## monoclinic ZrO2(-111) hydroxylated to 4.5 bridged OH groups/nm², Zr atom (in C7H12NZr; bonded to H, N and 5 C, and to 2 O of the surface) of the adsorbed product of the step O-Zr(C5H5)(NMe2)2* → O-ZrH(C5H5)(NMe2)* + MeN=CH2 (earlier: ZrCp(NMe2)3 binds at O-H and loses NMe2 as HNMe2), surface coverage 0.75 nm⁻²
PBEsol ΔSCF on r²SCAN+rVV10 geometries results
remark: its lab check passed, but had no case like this; its calibration, in a metal, may not carry over; the product may have lower forms; less sure for a transition metal in a compound
BE(Zr 3d5/2) relative to E_vac of the surface prior to adsorption (single-line experimental calibration): 185.17 eV